DFT results

SevenNet-0 (machine-learned potential) predicts that a NiCu2Al(110) slab (F-43m) (8.1 Å thick layer) has a surface energy of 1.37 J/m².
LAK gives a two-dimensional structure of SnBiSbTe4 (R3m) (2L) a calculated band gap of 0.63 eV.
DFT (PBE) gives a delafossite PdCoO2(11-20) slab (5.6 Å thick layer) a surface energy of 1.55 J/m².
PET-MAD-S 1.6+D3(BJ) (machine-learned potential) gives In2GaAl2Sb5 (Imm2) a lowest optical phonon at the zone centre (negative if imaginary) of 39.18 cm⁻¹.